Simulation summary

DFT (r2SCAN) gives the (0001) facet of SrTi(BO3)2 (R-3) (a half layer of Sr termination above BO3, from the bulk band edges) an IP of 4.81 eV.

r²SCAN+rVV10 predicts that the (110) facet of Ag2CdSiTe2Se2 (C2) (a half layer of Cd termination above Te, from the bulk band edges) has an IP of 5.22 eV.

hybrid DFT (HSE06) predicts that the (100) surface of Ca3PI3 (I4132) (ending in Ca over CaPI3, from the bulk band edges) has an IP of 5.31 eV.

r²SCAN+U gives the (001) facet of MgFe2O4 (Cmcm) (O termination above Fe, from the bulk band edges) an IP of 6.75 eV.

hybrid DFT (HSE06) predicts that the (111) facet of delta-Mn2GeO4 (2 O termination above MnO, from the bulk band edges) has an IP of 5.16 eV.

hybrid DFT (HSE06) gives the (100) facet of Na3OCl (Pm-3m) (NaCl termination above Na2O, from the bulk band edges) an IP of 4.62 eV.

DFT (r2SCAN) gives the (10-1) surface of CaCuCrS3 (P21/m) (ending in Ca over S, from the bulk band edges) an IP of 2.68 eV.

r²SCAN+rVV10 predicts that the (010) facet of CsPO2S (P-1) (S termination above Cs, from the bulk band edges) has an IP of 5.64 eV.